Simulation summary

* BAs, doped with 10^19 cm⁻³ Be, grown at 900 °C with anion share 0.5: VASP (PBEsol) log₁₀ of the free-hole density n_h in cm⁻³ 19.00, acceptor ionization energy E_A 0.0454 eV, log10 of the solubility limit in cm⁻³ 19.87, supersaturation of the dopant -0.384 eV
* as-grown Si:Ga (Ga concentration 10^17.5 cm⁻³, growth at 720 °C): HSE (25% exact exchange in Si, 33% in Ge) defect energies with mass action log₁₀ of the free-hole density n_h in cm⁻³ 17.42